| compound | space group | case | theory | remark | work function Φ [eV] | experimental value |
|---|---|---|---|---|---|---|
| Ta8Nb3(110) | C2/m, No. 12 | t_film = 8.9 Å | r²SCAN | - | 4.1 | - |
| HfNb2VC4(100) | I4/mmm, No. 139 | t_film = 4.4 Å | HSE06 | doubtful | 3.3 | - |
| Rh3CuZn2 | - | thin film exposing the (010) face, ≈13-Å-thick layer, film plane {110} in the underlying cubic frame, outermost Cu exchanged for Ag | r²SCAN | - | 4.9 | - |
| In3PSb2(11-20) | P-3m1, No. 164 | t_film = 4.0 Å | r²SCAN | - | 4.3 | - |
| Sc4Cu2ZnAl(11-20) | R-3m, No. 166 | t_film = 11.6 Å | r²SCAN | - | 3.8 | - |
| Ru2Co(11-20) | P-6m2, No. 187 | t_film = 6.6 Å | PBEsol | - | 4.6 | - |
| HgSnBi2(110) | Fm-3m, No. 225 | t_film = 5.4 Å | HSE06 | doubtful | 4.1 | - |
| platinum(110) | I4/mmm, No. 139 | t_film = 11.9 Å | r²SCAN | - | 5.6 | Pt (Fm-3m): work function = 5.5 eV (single crystal, (110) face) |
| hexagonal zirconium(II) oxide(10-11) | P-62m, No. 189 | t_film = 10.4 Å | LDA | - | 3.5 | - |
| Ti2Mo3Si4(100) | P21/c, No. 14 | t_film = 12.3 Å | mBEEF | - | 4.8 | - |
| ε-dititanium nitride(101) | - | t_film = 5.1 Å | PBEsol | - | 3.0 | - |
| TaNb2Si6(001) | C222, No. 21 | t_film = 19.7 Å | r²SCAN | - | 4.1 | - |
| Pd3Ag(0001) | P63/mmc, No. 194 | t_film = 4.6 Å | vdW-DF-cx | - | 5.2 | - |
| Ti2ZrMoSe8 | - | S substituting for Se (next to 1 Mo and 2 Ti) in a sheet, 1 in 16 | PBEsol | - | 5.3 | - |
| AgCu2(110) | I4/mmm, No. 139 | t_film = 9.6 Å | HSE06 | - | 4.1 | - |
| Mg3Y2Au4(10-10) | P-3m1, No. 164 | t_film = 8.2 Å | r²SCAN | - | 3.4 | - |
| Nb4Ru(100) | C2/m, No. 12 | t_film = 12.9 Å | WC | - | 3.2 | - |
| Pd2Cu2Sn(100) | C2/m, No. 12 | t_film = 12.6 Å | r²SCAN | - | 4.5 | - |
| neptunium mononitride(001) | Fm-3m, No. 225 | t_film = 4.8 Å | LDA | - | 3.2 | - |
| Fe4CoGa(110) | P4/mmm, No. 123 | t_film = 8.1 Å | HSE12s | - | 4.7 | - |
| PtAg3(311) | Pm-3m, No. 221 | t_film = 3.6 Å | PBEsol | - | 4.6 | - |
| Ti3Nb3GeSi2 | - | (10-10) film, about 12 Å thick (on the ordered crystal's own axes), with Pb for the outermost Si | optB88-vdW | - | 4.4 | - |
| LuB2C(010) | Pbam, No. 55 | t_film = 13.5 Å | r²SCAN+D4 | - | 3.6 | - |
| TaNb2Co9 | - | (0001) film, about 12 Å thick (on the ordered crystal's own axes), with Pt for the outermost Co | HSE06 | doubtful | 5.4 | - |